Computed values

crystal & system & method & remark & result \\
\hline
bilayer of MoSiGeN4 (N-Si-N-Mo-N-Ge-N from the bottom) on MoSiGeN4 (N-Ge-N-Mo-N-Si-N from the bottom) in AbBcBbA AcCbCcA stacking & stacking written from the bottom layer up, anion sites capitalized & rev-vdW-DF2 & not checked against measurements & E − E(AbBcBbA BaAcAaB) 84.97 meV per unit cell; interlayer separation measured between the facing planes of atoms 3.489 Å \\
a bilayer of WSiGeN4 (N-Si-N-W-N-Ge-N from the bottom) on MoSi2N4 midway between AbBcBbA BaAcAaB and AbBcBbA CbBaBbC stacking & sites lettered from the bottom, anions in capitals, strained to a common lattice & rev-vdW-DF2 & not checked against measurements & E − E(AbBcBbA BaAcAaB) 35.23 meV per unit cell; interlayer separation measured between the facing planes of atoms 3.090 Å; electrostatic potential step Δφ across the slab (vacuum above minus below) -547.5 mV \\
bilayer of WSiGeN4 (N-Ge-N-W-N-Si-N from the bottom) on WSiGeN4 (N-Si-N-W-N-Ge-N from the bottom) with its upper layer shifted 5/6 of the cell's long diagonal from AbBcBbA AcCbCcA stacking & sites lettered from the bottom, anions in capitals, AbBcBbA BaAcAaB is at 1/3 & r²SCAN+rVV10 & not checked against measurements & E − E(AbBcBbA BaAcAaB) 66.40 meV per unit cell; interlayer separation measured between the facing planes of atoms 3.167 Å \\